Simulation summary

Q: What does r2SCAN give for the Ba24AgN8F23(110) surface (Cm, #8)?
A: The surface energy is 0.3 J/m².

Q: What does r2SCAN give for HfSi2N4 (P-3m1)?
A: The shear modulus is 83 GPa and the Young's modulus is 196 GPa.